Calculated properties

compound & space group & system & functional & result \\
\hline
4H-SiC & - & oxygen at the carbon position adjacent to a carbon monovacancy, 4H polytype, charge -1, spin 1/2, on the hexagonal site of C and the quasi-cubic site of C, about Cs symmetry, nucleus: C with 4 Si at 1.84 to 2.19 Å, 2.19 Å from the atom with the most spin, mean of 2 alike & HSE06 hybrid DFT & isotropic ¹³C hyperfine coupling a 68.6 MHz; axial ¹³C hyperfine coupling b (A∥ = a + 2b) 4.67 MHz; net spin on the atom (in its Voronoi cell) 0.065 electrons; net s spin on the atom (in its PAW sphere) 0.010 electrons; net p spin on the atom (in its PAW sphere) 0.028 electrons \\
C & Fd-3m & vacancy of C next to interstitial H, charge -1, spin 1, about C3v symmetry, nucleus: C with 4 C at 1.53 to 1.54 Å, 2.43 Å from the atom with the most spin, mean of 3 alike & DD-PBE0 on HSE06 geometries & isotropic ¹³C hyperfine coupling a 13.0 MHz; axial ¹³C hyperfine coupling b (A∥ = a + 2b) 1.83 MHz; net spin on the atom (in its Voronoi cell) 0.027 electrons \\